crystal  system  theory  result  experiment
B1 ZnO  -  DFT-HSE06  lattice constant a 4.274 Å  a = 4.275 Å (rocksalt, powder, 298 K, quenched to 1 bar, X-ray diffraction)
AgCu3  (110) film, about 8 Å thick ({100} on the underlying cubic axes), with Rh for the outermost Ag  HSE03  density of states within about 0.2 eV of the Fermi level 0.303 states/eV per atom  -